Computed values

With r²SCAN, we obtain for the H$_{\mathrm{i}}$ defect in cubic gallium antimonide (charge +1, atom: Ga with 1 H at 1.81 Å and 3 Sb at 2.62 Å, 1.8 Å from the defect) a Bader charge of Ga (ground state) of 0.38 e and a change in the Bader charge of Ga (from the perfect crystal) of 0.07 e.
With r²SCAN, we obtain for the Ga$_{\mathrm{N}}$ defect in Ta$_4$N$_5$ (space group I4/m, #87) (most favorable crystallographically distinct site) a Bader charge of Ga of 0.84 e, a magnetic moment of Ga of 0 μB, a relaxation volume of 3.7 Å³, a shortest Ga-N distance of 2.13 Å and a shortest Ga-Ta distance of 2.67 Å.
Calculations on the Sc$_{\mathrm{Ga}}$–V$_{\mathrm{N}}$ complex in hexagonal gallium(III) nitride (charge +1, atom: Ga with 3 N at 1.92 to 1.95 Å, 2.0 Å from the defect) with r²SCAN (remark: the vacancy's electrons may be shared out unevenly) yield a Bader charge of Ga (ground state) of 1.15 e and a change in the Bader charge of Ga (from the perfect crystal) of -0.46 e.
With r²SCAN on r²SCAN+rVV10 geometries, we obtain for a Ga atom (bonded to 3 C, and to O of the surface) of intact adsorbed GaMe3 on bare monoclinic HfO2(001) (coverage 0.95 per nm²) (remark: the surface is metastable, as it has a lower form) a Bader charge of Ga (ground state) of 1.35 e, a Bader charge of Ga (with the core hole, counting its charge) of 1.64 e and an adsorbate's gain of Bader electrons with the core hole (which overstates the charge transfer) of 0.22.